DFT results

We ran rSCAN on a sheet of GaTe in R3m (1 layer) and found that its hole effective mass (harmonic mean over directions) is 1.990 m₀.
When AlInGaAs3 in Cc is calculated with GGA-PBEsol, the hole effective mass (harmonic mean over directions) is 0.101 m₀ and the In2GaAs3–Al2GaAs3 mixing energy (Imm2 endmembers as reference) is 1.399 meV per atom.
When AlGa2Li3S6 in C2 is calculated with PBE+D3(BJ), the hole effective mass (harmonic mean over directions) is 0.489 m₀, the Hill-averaged shear modulus GH is 20.67 GPa, the Young's modulus E in the Hill approximation is 49.93 GPa, the ω_max(Γ) of the simulation cell is 532.5 cm-1 and the LiAlS2–LiGaS2 mixing energy (P-4m2 endmembers as reference) is 1.227 meV per atom.
We ran GGA-PBEsol on F6Pb2Sr in P-3m1 (remark: doubtful) and found that its hole effective mass (harmonic mean over directions) is 4.837 m₀.
We ran DFT-LDA on Cd3Se4Zn in I-42m and found that its hole effective mass (harmonic mean over directions) is 0.192 m₀.
We ran rev-vdW-DF2 on PtS2Se2Sn in C2/m (remark: doubtful: the gap is so narrow that the bands may be inverted) and found that its hole effective mass (harmonic mean over directions) is 0.364 m₀.
We ran revPBE+D3(BJ) on MgZn2Cd3O6 in C2 and found that its hole effective mass (harmonic mean over directions) is 0.339 m₀.
When AsCs4P3Si2 in Cm is calculated with PBE+D3(BJ), the hole effective mass (harmonic mean over directions) is 0.682 m₀.